First-principles data

We ran MACE-MPA-0 (machine-learned potential) on MnCoPtNi (#47) (-0.75% equibiaxial strain in (001)) (remark: without LO-TO splitting) and found that its highest zone-center phonon is 246 cm-1. We ran HSE06 hybrid DFT on LaCo2B2 (I4/mmm) (remark: without LO-TO splitting) and found that its highest zone-center phonon is 615 cm-1. We ran DFT (PBEsol) on SnGe$_2$C$_2$ (#44) (remark: without LO-TO splitting) and found that its highest zone-center phonon is 746 cm-1. We ran rev-vdW-DF2 on Zr3C2 (P-3m1) (remark: without LO-TO splitting) and found that its highest zone-center phonon is 565 cm-1.